DyFe5B2 (Immm) by r²SCAN → volume 11.7 Å³/atom
HfZr2N (Cmc21) by r2SCAN+rVV10 → volume 17.8 Å³/atom
Mg6In2N (P4/mmm) by GGA-PBEsol → volume 18.9 Å³/atom
ZnIn2SnO6 (R3) by r²SCAN → volume 12.1 Å³/atom